Computed values

4H-SiC (space group P63mc), P on C's site next to vanadium (V, which isn't a vacancy) on Si's site, 4H polytype, charge +1, spin 1/2, on the quasi-cubic site of C and the quasi-cubic site of Si, about Cs symmetry, nucleus: C with 3 Si at 1.86 Å and 1 V at 1.96 Å, 1.96 Å from the atom with the most spin, mean of 2 alike by PBEsol on HSE06 geometries => ¹³C isotropic hyperfine parameter a_iso -10.3 MHz, dipolar ¹³C hyperfine coupling constant T (A∥ = a_iso + 2T) 3.00 MHz, ∫(ρ↑ − ρ↓) dV over the atom's Voronoi cell 0.021 electrons
diamond (C), Al_C-Al_C associate, charge +1, spin 1/2, about Cs symmetry, nucleus: C with 3 C at 1.50 to 1.51 Å and 1 Al at 1.94 Å, with the most spin by PBEsol on HSE06 geometries => ¹³C isotropic hyperfine parameter a_iso 41.9 MHz, dipolar ¹³C hyperfine coupling constant T (A∥ = a_iso + 2T) 30.1 MHz, ∫(ρ↑ − ρ↓) dV over the atom's Voronoi cell 0.255 electrons